First-principles data

According to PBE+D3(BJ), a neutral Li interstitial in 2H-MoSe2 (P63/mmc) (24-atom cell) has a largest atomic shift in the host crystal of 0.985 angstrom.
At the GGA-PBE level, a neutral germanium self-interstitial in CGe₃ (P3m1) (calculated in a cell of 32 atoms) shows a largest atomic shift in the host crystal of 1.704 angstrom.